Simulation summary

NiBaO2 (#63)
functional: LC-ωPBE
theoretical maximum gap around the Fermi energy: 7.648 eV
theoretical E_gap (HOMO-LUMO): 7.648 eV

AlIn5P4As2 (#6)
functional: SCAN
theoretical maximum gap around the Fermi energy: 0.883 eV
theoretical E_gap (HOMO-LUMO): 0.883 eV